First-principles data

Q: What does r2SCAN (VASP) give for Au replacing Ag at the coherent twin interface with (111) twin plane in Ag (space group Fm-3m)?
A: The Q_Bader(Au), site nearest the fault plane is -0.4 e, the minimum Au–Ag separation for the site nearest the fault plane is 2.906 angstrom, the off-site shift Δr(Au) at the site closest to the fault is 0.00 angstrom, the net atomic charge of Au from Bader analysis, far from the fault is -0.4 e, the distance from Au to its nearest Ag neighbor in the bulk-like region far from the fault is 2.906 angstrom and the off-center displacement of Au far from the fault is 0.00 angstrom.

Q: What does r2SCAN give for Au at the N position in N₆Ta₅ (space group P6₃/mcm)?
A: The QTAIM atomic charge q(Au) is -0.42 e, the Au magnetic moment is 0 Bohr magnetons, the trace of the relaxation volume tensor is 9.5 Å³, the nearest Au–N separation is 2.35 angstrom and the nearest Au–Ta separation is 2.59 angstrom.

Task: estimate the r2SCAN result for gold diffusion by exchange with a vacancy in WC (space group P-6m2) (replacing carbon, with a carbon-site vacancy as its partner).
Answer: Bader charge on Au at the saddle point -0.66 e, m_Au at the TS 0 Bohr magnetons, saddle-point relaxation volume 17.8 Å³, d_min(Au-C) at the TS 2.09 angstrom and d_min(Au-W) at the TS 2.30 angstrom

Task: estimate the r2SCAN result for a gold dopant on a nickel site (AuNi) in Ni2Al3 (space group P-3m1).
Answer: QTAIM atomic charge q(Au) -3.03 e, Au magnetic moment 0 Bohr magnetons, trace of the relaxation volume tensor 9.4 Å³, nearest Au–Al separation 2.47 angstrom and nearest Au–Ni separation 2.78 angstrom